Compound	Theory	Remark	Result
Ni substitutional at the S site of freestanding single-layer 1T-SnS2	rev-vdW-DF2	the same atoms are lower as another defect; not checked against measurements	formation energy of the neutral defect with fcc Ni and α-S as references 2.26 eV
CH on Se's site in free-standing monolayer GaSe	r2SCAN+rVV10	a lower bound, as the guest's own compounds aren't counted; not checked against measurements	charge-neutral formation energy, Ga-rich limit, C from graphite, H from the H2 molecule 1.68 eV; charge-neutral formation energy, Se-rich limit, C from graphite, H from the H2 molecule 2.94 eV
interstitial Mn inside the layer in free-standing monolayer 2H-MoTe2	HSE	a hybrid suits the metal reservoir poorly; not checked against measurements	E_form of the neutral defect relative to bulk α-Mn 1.18 eV
free-standing 2H-WSe2 monolayer containing Al_W beside V_Se	r2SCAN+rVV10	not checked against measurements	formation energy when neutral (from fcc Al, bcc W and solid Se) 4.14 eV